At the RPBE//r2SCAN+rVV10 level, the reaction P(SiH3)3(g) → P(SiH3)2* + SiH3* (dissociative adsorption) at two bonded surface atoms (bare Si and bare Si) on otherwise H-covered Si(110) (1.25 nm² cell) (remark: not checked against measurements) shows a pre-reaction adsorption energy, negative when bound of -0.02 eV and an E(product) − E(separated reactants) of -0.84 eV.
According to rev-vdW-DF2//r2SCAN+rVV10, the reaction O-H* + TaCl5 → O-TaCl4* + HCl (first ligand exchange) on α-cristobalite SiO2(101) with 4.9 single silanols per nm² (1.63 nm² cell) (remark: not checked against measurements) has a pre-reaction adsorption energy, negative when bound of -0.94 eV, an energy of the separated products relative to the separated reactants of -0.46 eV, a reaction energy at the most stable site found, from separated reactants to separated products of -0.49 eV, an E(adsorbed products) − E(separated reactants), before desorption of -0.88 eV and an E_des of the gaseous product of 0.42 eV.
At the rev-vdW-DF2//r2SCAN+rVV10 level, the etch step (*Ge)(*GeF)(*Si)SiF + HF(g) → (*Ge)(*GeF)SiF2 + *SiH (HF breaking the Si-Si back bond) on fluorine-passivated Si0.5Ge0.5(100)-2×1 surface with a single F bonded to every dimer atom (scission of the 2.35 Å bond at the Si center initially coordinated by one F (1.59 Å), one Si (2.35 Å) and two Ge (2.39, 2.47 Å), 1.22 nm² cell) (remark: not checked against measurements; one random arrangement of the alloy) shows an initial-state adsorption energy Ead (negative for binding) of -0.52 eV and an energy change on forming the product from the separated reactants of -0.78 eV.